Calculated properties

Pb₇SeTe₆ (space group P1̄) was studied in WC, where its computed largest gap near EF equals 0.631 eV and its computed HOMO-LUMO gap equals 0.631 eV. The (100) surface plane of HfTaC₂ (space group P4/nmm) (8.0 Å film) was studied in DFT-LDA, where its computed electronic band gap equals 0.00 eV. A rhenium-for-manganese substitution in MnGaGe (space group P4/nmm) (1 in 8) was studied in r2SCAN meta-GGA, where its mean density of states in a window of roughly ±0.4 eV centred on EF equals 0.393 states/eV per atom, its spin polarization near the Fermi level equals 12.76 %, its total magnetization of the cell equals 19.09 μ_B and its largest local spin magnetic moment μ_spin equals 3.148 μ_B. Within r2SCAN meta-GGA, the neutral aluminum vacancy (next to 6 Al, 2 Cu, 3 Mo and 1 W) in WMo₃Cu₂Al₁₀ (space group Cmmm) (32-atom cell) is found to have an average outward movement of the atoms coordinating the defect site of -0.047 Å and a maximum host-atom displacement of 0.148 Å. Within PET-MAD-S 1.6 (machine-learned potential), Ir3Rh3Al8 (space group Pm) is found to have a speed of sound (shear waves, polycrystal) of 2.860 km/s and a Debye temperature (elastic) of 388.2 K. The (101̄0) surface plane of V₃Cr₃Ge₂ (space group R32) (9.4 Å film) was studied in r2SCAN meta-GGA, where its mean density of states in a window of roughly ±0.2 eV centred on EF equals 0.815 states/eV per atom. The neutral nickel vacancy (site 3 of 3) in CrRh₂Ni₅ (space group Pbam) (32-atom cell) was studied in r2SCAN+rVV10 (remark: doubtful: the cells may be in different spin or electronic states, so their differences needn't come from the stated change), where its total magnetization of the cell equals 19.5 μ_B. Within r2SCAN meta-GGA, Zr₂PdSi₂ (space group Immm) is found to have a mean density of states in a window of roughly ±0.2 eV centred on EF of 0.571 states/eV per atom. The (110) surface plane of ZrTaRu (space group I4mm) (11.3 Å film) was studied in r2SCAN meta-GGA, where its mean density of states in a window of roughly ±0.2 eV centred on EF equals 0.780 states/eV per atom. Within PBEsol+U, the (110) surface plane of HgZnTe₂ (space group I4̄2d) (13.4 Å film) (remark: doubtful: it includes the strain energy of another functional's geometry) is found to have a γ_surf of 0.26 J/m². A (112̄0) slab of LaFe₂Si (about 8 Å thick (on the ordered crystal's own axes), with Mn for the outermost Fe) was studied in r2SCAN meta-GGA, where its net magnetic moment μ equals 1.49 μB/atom. Within HSE06 hybrid DFT, the (112̄0) surface plane of Ni₂CuAl₂ (space group R3m) (6.7 Å film) is found to have a mean density of states in a window of roughly ±0.2 eV centred on EF of 0.374 states/eV per atom.